Task: estimate the rev-vdW-DF2 result for CHCHCHCHCCHCH* on Al/Cu-terminated η2-CuAl(001), Miller indices in the b < c < a setting.
Answer: shortest bond from adsorbate C to surface Al 2.01 Å, shortest bond from adsorbate C to surface Cu 2.23 Å and longest C-C bond length within the adsorbate 1.50 Å

Task: estimate the rev-vdW-DF2 result for CH adsorbed on Al-terminated θ-CuAl2(001) precovered with 5.5 N per nm² (1.46 nm² cell) (remark: the surface itself rearranges).
Answer: shortest bond from adsorbate C to surface Al 1.99 Å and C-H bond length within the adsorbate 1.11 Å

Task: estimate the r2SCAN+rVV10 result for SiMe3(NMe2) adsorbed on AlN(0001), with three F for every four top Al atoms (coverage 1.00 per nm², intact) (remark: the slab has an unscreened polarization field; a bond of the surface opens).
Answer: shortest bond from adsorbate C to surface Al 2.29 Å, shortest bond from adsorbate N to surface Al 2.08 Å, largest change in Si-N bond length on adsorption 0.172 Å, largest change in C-N bond length on adsorption 0.069 Å and largest change in Si-C bond length on adsorption -0.024 Å

Task: estimate the rev-vdW-DF2 result for CH3CHCH on Al-terminated NiAl(100).
Answer: shortest bond from adsorbate C to surface Al 2.00 Å, longest C-H bond length within the adsorbate 1.12 Å and longest C-C bond length within the adsorbate 1.55 Å

Task: estimate the rev-vdW-DF2 result for CH2CH2NCH2 on Al-terminated Ni2Al3(10-11).
Answer: shortest bond from adsorbate C to surface Al 2.06 Å, shortest bond from adsorbate N to surface Al 1.97 Å, C-C bond length within the adsorbate 1.55 Å and longest C-N bond length within the adsorbate 1.51 Å